## WAs₂ in #12, -0.8% (010) biaxial strain
r²SCAN results
computed energy gap: 0.00 eV

## InScN₂ in #5
PET-OMAD-S (machine-learned potential) results
G_Hill: 105.0 GPa
VRH-averaged elastic modulus E: 263.4 GPa